crystal, system, theory, remark, average Born effective charge of O along the a axis [e], average Z*_bb(O) [e], mean oxygen Born dynamical charge along c [e]
Hf-substituted anatase TiO2 (2 Hf on Ti sites per 8 formula units), "C2/m, one SQS, σ_ij = 0, ideal anatase frame with a ≤ b", PBEsol on r²SCAN+rVV10 geometries, not checked against measurements; functionals give different space groups, -3.12, -3.08, -2.72